First-principles data

1. Ba1 Bi4 Ti3 (Fmmm): DFT (r2SCAN) root-mean-square Fermi speed ⟨v_F²⟩^(1/2) 3.94 10⁵ m/s, intermediate-to-minimum plasma frequency ratio 5.8
2. Fe1 P1 V1 (Pnma): DFT (r2SCAN) root-mean-square Fermi speed ⟨v_F²⟩^(1/2) 1.06 10⁵ m/s
3. Fe2RhPd (I4/mmm): DFT (r2SCAN) root-mean-square Fermi speed ⟨v_F²⟩^(1/2) 2.68 10⁵ m/s, difference in squared plasma frequency (majority spin minus minority spin) 0.0 eV²
4. Pa14Ni8Cu42Al (P-6): DFT (r2SCAN) root-mean-square Fermi speed ⟨v_F²⟩^(1/2) 0.79 10⁵ m/s